First-principles data

compound	space group	functional	result
ZnRu2V	Fm-3m	GGA-PBEsol	reflectance R at λ = 589 nm 67.31 %; n(193 nm) 0.873
TiHfTe4	C2/m	HSE06+D3(BJ)	DOS near E_F (about ±0.4 eV) 0.240 states/eV per atom